First-principles data

- Bi2Se3 (Pnma), chromium incorporated on the bismuth sublattice (site 1 of 2), with 12.5% chromium: PBE+D3(BJ) cell spin magnetic moment 3 μ_B, highest spin moment of any atom 3.049 μ_B